r2SCAN predicts that a Zn atom (with a share of the trapped electrons; neighbours O at 1.99, 2.00 and 2.02 Å; nearest metal Ga at 2.44 Å; 1.86 Å from the defect) at an O vacancy holding one H (charge -1; as H on metal; the missing O was bonded to 3 In and 1 Ga; nearest metals Ga at 1.5 Å, Zn at 1.9 Å, Ga at 2.2 Å, Zn at 3.2 Å and Ga at 3.3 Å) in amorphous-phase InGaZnO4 (remark: a learned potential made the glass; metals trap two of the electrons, and in HSE06 such forms are almost never as stable as charge +1) has a s-electron gain inside the atomic sphere vs. the same atom with no defect of 0.08.